Calculated properties

Compound	Space group	Case	Theory	Result
Mn2MoN	R3m	+1% biaxial strain in the (11-20) plane	HISS	net moment 1.4 μB/atom
Ni3Pd3AgBi	Amm2	no spin	r2SCAN	volume 15 Å³/atom
GaAl₆Sb₄As₃	R3m, #160	-	SCAN0	calculated band gap 1.8 eV
C₂ClNO	P1̄, #2	-	r²SCAN+D3(BJ)	volume 17 Å³/atom